Calculated properties

According to rev-vdW-DF2, AlH2 adsorbed on Al/Cu-terminated θ-CuAl2(101) has a shortest interfacial Al–Cu bond, adsorbate Al to surface Cu of 2.38 Å, a shortest bond from adsorbate Al to surface Al of 2.79 Å, a shortest interfacial H–Al bond, adsorbate H to surface Al of 1.79 Å and a longest intra-adsorbate Al-H bond length of 1.71 Å.